Task: estimate the PBEsol result for NbV2SnO8 (space group Immm) (remark: doubtful: the cell and its end members may not have kept one structure).
Answer: alloy formation enthalpy from the Cmmm parent compounds VSnO4 and NbVO4 16.61 meV/atom